Calculated properties

1. Ni5Fe in P-3m1, trigonal, +2.4% strain applied along the [0001] axis: EAM (force field) strain energy 5.463 meV atom⁻¹, uniaxial stress (+ tensile, − compressive) 6.443 GPa
2. HgCdTe2 in P3m1, trigonal, -2% strain applied along the [11-20] axis: DFT (r2SCAN) strain energy 1.822 meV atom⁻¹, uniaxial stress (+ tensile, − compressive) -0.798 GPa